* CH<sub>3</sub>C(CH<sub>2</sub>)NC(CH<sub>3</sub>)NCH(CH<sub>2</sub>)CH<sub>2</sub> adspecies on the Al termination of NiAl(100): rev-vdW-DF2 (remark: this method missed its lab check) formation energy relative to CH<sub>4</sub>(g), NH<sub>3</sub>(g) and H<sub>2</sub>(g) 4.48 eV
* O_i near the a-La<sub>2</sub>O<sub>3</sub>/a-SiO<sub>2</sub> interface, position 1.8 Å into a-La<sub>2</sub>O<sub>3</sub> from interface 1, 4 La nearest neighbours at charge +2, 4 La nearest neighbours at charge -2, E<sub>F</sub> at the top of the a-La<sub>2</sub>O<sub>3</sub> valence band, chemical potential set by O<sub>2</sub> molecules: HISS (remark: one site in one model; the defect moves or rebonds away from this site; not converged with the cell's size; not checked against measurements) ΔE<sub>f</sub>, charge state +1 -1.72 eV, ΔE<sub>f</sub>, charge state 0 -0.52 eV
* RhCl adsorbed on the mixed aluminum/rhodium-terminated (110) face of RhAl already covered with 7.9 CH species per square nanometer, lateral cell area: 1.01 nm²: r²SCAN+rVV10//rev-vdW-DF2 (remark: the same calculation in rev-vdW-DF2 missed its lab check on clean surfaces; the surface itself rearranges; the search may have missed a lower arrangement of the layer) formation energy E<sub>f</sub> with respect to solid rhodium and gaseous HCl and H<sub>2</sub> -1.32 eV, adsorption energy difference from the bare surface (positive if weaker) -1.07 eV
* near-interface O vacancy in a-SiO<sub>2</sub>/β-Ga<sub>2</sub>O<sub>3</sub>(010), 0.8 Å into the β-Ga2O3 from interface 1, at a site bonded to 2 Ga + 1 Si, Fermi level at the VBM of β-Ga2O3, against O2 molecules: hybrid DFT (HSE06) (remark: one site in one model; includes a wider rearrangement of the stack; not checked against measurements) ΔE<sub>f</sub>, charge state +2 -0.85 eV
* N vacancy near the Si<sub>3</sub>N<sub>4</sub>/GaN interface, polar faces of GaN, 0.8 Å into the GaN from interface 2, the N face, (000-1), of GaN against Si3N4, at a site bonded to 3 Ga + 1 Si, Fermi level at the VBM of GaN, against N2 molecules: hybrid DFT (HSE06) (remark: one site in one model; not checked against measurements) ΔE<sub>f</sub>, charge state +1 1.62 eV, ΔE<sub>f</sub>, charge state 0 4.32 eV
* C_Si near the 4H-SiC(1-100)/SiO<sub>2</sub> interface, 5.8 Å into the amorphous SiO2 from interface 1, at a site bonded to 4 O, Fermi level at the VBM of 4H-SiC, against graphite and Si: HISS (remark: one site in one model; its depth differs with its charge; not checked against measurements) ΔE<sub>f</sub>, charge state +1 7.48 eV, ΔE<sub>f</sub>, charge state -1 12.27 eV
* In_i near the a-HfO<sub>2</sub>/a-In<sub>3</sub>GaZn<sub>2</sub>O<sub>8</sub> interface, 0.7 Å into the amorphous In3GaZn2O8 from interface 1, bonded to 5 O at charge +3, bonded to 1 Hf + 3 O + 1 Zn at charge +1, Fermi level at the VBM of amorphous In3GaZn2O8, against tetragonal In: hybrid DFT (HSE06) (remark: one site in one model; a hybrid's energy for a metal is a doubtful reference; not checked against measurements) ΔE<sub>f</sub>, charge state +3 -5.36 eV, ΔE<sub>f</sub>, charge state +2 -2.55 eV, ΔE<sub>f</sub>, charge state +1 -0.75 eV
* As_Ga near the Al<sub>2</sub>O<sub>3</sub>/In<sub>0.5</sub>Ga<sub>0.5</sub>As(110) interface, 0.9 Å into the In0.5Ga0.5As from interface 2, the lower (110) face of In0.5Ga0.5As against Al2O3, at a site bonded to 3 As + 1 O, Fermi level at the VBM of In0.5Ga0.5As, against grey As and α-Ga: HISS (remark: one site in one model; a hybrid's energy for a metal is a doubtful reference; not checked against measurements) ΔE<sub>f</sub>, charge state 0 1.21 eV